First-principles data

HSE run on wurtzite aluminium nitride, Mo_Al defect, charge +2, spin 1/2, about Cs symmetry, nucleus: Al with 4 N at 1.87 to 1.96 Å, 3.2 Å from the atom with the most spin, mean of 2 alike finished: quadrupole coupling constant CQ(²⁷Al) = 7.00 MHz, nuclear quadrupole coupling asymmetry η = 0.15, integrated spin magnetization in the atom's Voronoi volume = 0.008 electrons, atomic s spin population ρs (PAW sphere) = 0.002 electrons, atomic p spin population ρp (PAW sphere) = 0.004 electrons, atomic d spin population ρd (PAW sphere) = 0.001 electrons
HSE run on α-Al2O3 (space group R-3c), C on Al's site next to Hf on Al's site, charge +1, spin 1/2, about C3 symmetry, nucleus: Al with 6 O at 1.82 to 2.14 Å, 3.19 Å from the atom with the most spin, mean of 3 alike (remark: this charge is never the stable one) finished: quadrupole coupling constant CQ(²⁷Al) = 5.23 MHz, nuclear quadrupole coupling asymmetry η = 0.22, integrated spin magnetization in the atom's Voronoi volume = 0.006 electrons, atomic s spin population ρs (PAW sphere) = 0.001 electrons, atomic p spin population ρp (PAW sphere) = 0.002 electrons, atomic d spin population ρd (PAW sphere) = 0.001 electrons